First-principles data

[transition-state theory on ωB97M-V//r²SCAN+rVV10] amorphous SiO2 with 4.1 OH per nm², trimethylaluminium adsorbed on a full inhibitor layer of acetic acid (bound by AcOH + OH* → C2H3O2* + H2O; 3.4 per nm²), less one molecule per cell,, 1.45 nm² cell (remark: not checked against measurements; one patch of a glass that a learned potential made; the slab has a lower form; with estimated vibrations): Arrhenius desorption activation energy of the intact molecule at 250 °C = 1.08 eV, log10 of the first-order rate constant for molecular desorption in s⁻¹ at 150 °C = 5.7, log10 of the first-order rate constant for molecular desorption in s⁻¹ at 250 °C = 8.1, log10 of the first-order rate constant for molecular desorption in s⁻¹ at 350 °C = 9.8